First-principles data

formula; case; functional; remark; infrared band strength per cell for out-of-plane polarisation [km/mol]
dehydrated a-SiO2 with 1.4 free OH groups per nm² and strained, exposed Si atoms; band of the bend of OH bonded to Si (one mode per cell) at the reacting site before the step O-H* + HfCl4 → O-HfCl3* + HCl, 1.5 nm² cell; PBEsol; "not checked against measurements; one small patch, and a learned potential made the glass"; 54
2×1-reconstructed (100) face of silicon with each row consisting of identically oriented OH–Si–Si–H dimers; band of the Hf-Cl stretch of Cl bonded to Hf (2 modes per cell) at the reacting site after the step O-H* + HfCl4 → O-HfCl3* + HCl, 1.2 nm² cell; PBEsol; "not checked against measurements; the product may have lower forms"; 1.3